Task: estimate the DFT-r2SCAN result for the (112̄1) surface plane of hexagonal LaAuIn intermetallic (P6̄2m).
Answer: r2SCAN E_ads(CH₄, molecular) -0.21 eV

Task: estimate the DFT-r2SCAN result for tetragonal NeW₅₄ (P4̄m2) (spin-restricted).
Answer: atomic volume 15.9 A^3/atom

Task: estimate the DFT-r2SCAN result for a N interstitial in pyrochlore Lu₂Ru₂O₇.
Answer: relaxation volume of one N interstitial 10.9 Å3 and change in total magnetic moment of the cell on adding one N atom 1.05 μ_B

Q: What does DFT-r2SCAN give for SrIn2O4 (Pnma)?
A: The E_f is -2.25 eV atom⁻¹.

Q: What does DFT-r2SCAN give for the (0001) surface plane of hexagonal LaSm₃ intermetallic (P6₃/mmc)?
A: The surface energy γ is 0.84 J/m^2.

Task: estimate the HSE06+D3 result for monoclinic LaY₁₁In₁₂S₃₆ (lanthanum yttrium indium sulfide) (Pm).
Answer: atomic volume 26.4 A^3/atom

Q: What does DFT-r2SCAN give for rhombohedral BaNiIr₂ intermetallic (R3m)?
A: The crystal density is 10.65 g/cc, the formation energy ΔE_cp relative to the most competing phases is 65 meV per atom, the cohesive energy is 5.44 eV atom⁻¹ and the density of states at the Fermi level is 0.65 per eV per atom.

Task: estimate the r²SCAN+rVV10 result for rhombohedral TlHoS₂ (thallium holmium sulfide) (R3̄m).
Answer: B_0 54 GPa

Task: estimate the DFT-r2SCAN result for monoclinic Cu₂B₂SeS₃ (C2).
Answer: crystal density 4.57 g/cc, formation energy ΔE_cp relative to the most competing phases 21 meV per atom and cohesive energy 4.31 eV atom⁻¹

Task: estimate the r²SCAN+rVV10 result for a neutral vacant Ag site in monoclinic RbAg₃Te₂ (rubidium silver telluride) (C2/m).
Answer: vacancy-induced Δμ_tot 0.00 μ_B

Q: What does DFT-r2SCAN give for tetragonal Re₂FeGe₅ (rhenium iron germanide) (P4̄n2)?
A: The crystal density is 11.12 g/cc, the formation energy ΔE_cp relative to the most competing phases is 138 meV per atom and the cohesive energy is 4.77 eV atom⁻¹.

Task: estimate the DFT-HSE06 result for monoclinic Tl₂ZrO₃ (thallium zirconium oxide) (P2₁/m).
Answer: theoretical E_g (direct) 2.44 eV